[DFT-r2SCAN] Hf₃NbN₄(112̄0) surface in R3̄m, No. 166, d_slab = 6.3 Å: mean nearest-neighbour distance = 2.145 angstrom, film thickness (nucleus to nucleus) = 4.986 angstrom, shortest interatomic distance d_min = 2.114 angstrom
[DFT-r2SCAN] NbAuAl(112̄0) surface in P6̄m2, No. 187, d_slab = 6.6 Å: mean nearest-neighbour distance = 2.645 angstrom, film thickness (nucleus to nucleus) = 4.626 angstrom, shortest interatomic distance d_min = 2.514 angstrom
[DFT-r2SCAN] Cr₂MoVN₄(112̄0) surface in P6̄m2, No. 187, d_slab = 6.9 Å (remark: doubtful): mean nearest-neighbour distance = 2.001 angstrom, film thickness (nucleus to nucleus) = 5.818 angstrom, shortest interatomic distance d_min = 1.885 angstrom
[DFT-HSE06] Cs₂CuAuI₆(100) surface in I4/mmm, No. 139, d_slab = 12.1 Å: mean nearest-neighbour distance = 2.875 angstrom, film thickness (nucleus to nucleus) = 12.11 angstrom, shortest interatomic distance d_min = 2.438 angstrom